Simulation summary

Pca2_1 Hf₀.₅Zr₀.₅O₂ (111) slab in vacuum (3 cation layers), spontaneous polarization along c, Hf/Zr/Hf/Zr plane sequence, bare slab by r2SCAN+rVV10 (remark: not checked against measurements) => effective coordination number (ECoN) of cation layer 1 from the positive polar face 5.5, effective coordination number (ECoN) of cation layer 2 from the positive polar face 6.7, effective coordination number (ECoN) of cation layer 3 from the positive polar face 5.7
freestanding HfO₂ membrane with (1̄11) faces and 5 cation layers, derived from the monoclinic P21/c polymorph, 1 O removed per 44 Å² of each surface, with 2 F added in place of each by r2SCAN+rVV10 (remark: not checked against measurements) => effective coordination number in cation layer 1 from the surface, averaged over both faces 6.3, effective coordination number in cation layer 2 from the surface, averaged over both faces 6.8, effective coordination number in cation layer 3 from the surface, averaged over both faces 6.7